Calculated properties

r2SCAN+rVV10 run on CrTeS4 [P2/m] finished: occupied S 3p band centre relative to EF = -3.25 eV
DFT (r2SCAN) run on Mg14SiBi [Amm2] finished: bandwidth of hyperbolic dispersion = 0.00 eV, average interband ε₂ between 800 and 2500 nm = 81